| compound | space group | case | theory | relative energy ΔE_RPBE with respect to the trial's reported lower-energy structure [meV atom⁻¹] |
|---|---|---|---|---|
| magnesium tantalate | P321, trigonal | compare: structure | RPBE against the same structure relaxed again | 29 |